Computed values

[HISS] Cu2CdGeS2Se2 in Fmm2, #42: calculated minimum direct energy gap = 1.838 eV
[hybrid DFT (HSE06)] NaLaTiO4 in P4/nmm: calculated minimum direct energy gap = 4.372 eV
[revM06] Ba2HfS2Te2 in I4/mmm, #139: calculated minimum direct energy gap = 2.237 eV
[B1WC] BaAgAuSe2 in Cmme, #67: calculated minimum direct energy gap = 1.662 eV